DFT results

Crystal & Symmetry & System & Functional & net spin moment [μ_B/atom] \\
\hline
BaCrLi2O4 & I-42m, #121 & 90° spin spiral & GGA-PBEsol & 0.0 \\